DFT results

Crystal  Symmetry  Method  Remark  Effective mass of electrons [m_e]
trigonal MgZn<sub>2</sub>Se<sub>3</sub> (magnesium zinc selenide)  P3m1  DFT-LDA  -  0.11
monoclinic Cd<sub>4</sub>Zn<sub>2</sub>SeS<sub>3</sub>Te<sub>2</sub>  C2  r2SCAN+D4  -  0.13
Sb2OSe2  C2/m  HSE06+D3(BJ)  doubtful  0.26
tetragonal Sr<sub>3</sub>Sc<sub>2</sub>Ag<sub>2</sub>O<sub>5</sub>Se<sub>2</sub>  I4/mmm  DFT-LDA  -  0.30
monoclinic Sr<sub>2</sub>Ca<sub>4</sub>Te<sub>5</sub>Se  C2/m  r2SCAN meta-GGA  doubtful  0.37
monoclinic MgZn<sub>3</sub>O<sub>2</sub>S<sub>2</sub>  C2  rMS-RPBEl  -  0.21
monoclinic NaAgIn<sub>2</sub>S<sub>2</sub>Te<sub>2</sub>  C2  HSE06 hybrid DFT  -  0.17
monoclinic Sn<sub>2</sub>PbO<sub>6</sub> (tin lead oxide)  Cm  r2SCAN meta-GGA  -  0.23
monoclinic Cu<sub>3</sub>InRh<sub>2</sub>O<sub>6</sub> (copper indium rhodium oxide)  C2/m  WC  -  0.65
SrCa2O3  P-3m1  AM05  -  0.55
CaAl2Se4  I422  TASK  -  0.47
KRbH2I4  I422  DFT (PBEsol)  doubtful  0.29
orthorhombic Al<sub>6</sub>P<sub>2</sub>As<sub>3</sub>Sb  Pmm2  r2SCAN meta-GGA  doubtful  0.32
Mg2GeSe4  I-42m  DFT (PBEsol)  -  0.72
monoclinic Cu<sub>2</sub>Al<sub>2</sub>SeS<sub>3</sub>  C2  HISS  -  0.32
trigonal In<sub>4</sub>P<sub>3</sub>As  P3m1  r2SCAN+D3(BJ)  -  0.06
rhombohedral MgAcSiBr  R-3m  r2SCAN+D3(BJ)  -  0.53
tetragonal Rb<sub>2</sub>TeBr<sub>4</sub>I<sub>2</sub>  I4/m  r2SCAN meta-GGA  -  0.54
triclinic K<sub>6</sub>B<sub>2</sub>Sb<sub>3</sub>As  P1  TASK  -  1.02
monoclinic LuFCl<sub>2</sub>  C2/c  PBEsol+U  -  0.93
Al5Sb3Se3  Pmm2  DFT (PBEsol)  -  0.20
tetragonal Al<sub>4</sub>NAs<sub>2</sub>P  I-4  vdW-DF3-opt2  -  0.20
ZrGe2C3  Imm2  TASK  -  0.34
MgBeZn4Se6  P3m1  LAK  -  0.18
tetragonal In<sub>2</sub>PbF<sub>4</sub> (indium lead fluoride)  I4/mmm  DFT-LDA  -  0.26
orthorhombic ZnAlAsO  Pca2<sub>1</sub>  AK13  -  0.24
rhombohedral Sc<sub>2</sub>In<sub>2</sub>AlN<sub>5</sub> (scandium indium aluminum nitride)  R-3m  DFT (PBEsol)  -  0.43
rhombohedral Ga<sub>3</sub>BP<sub>4</sub>  R3m  r2SCAN meta-GGA  -  0.24
orthorhombic BiSbSe<sub>3</sub>  Pmn2<sub>1</sub>  r2SCAN+D3(BJ)  -  0.34
orthorhombic Ga<sub>2</sub>AlPSb<sub>2</sub>  Imm2  WC  -  0.25
Be2CuInTe4  I-42m  DFT (PBEsol)  -  0.32
MgZnCd2Te4  Pm  DFT-LDA  -  0.09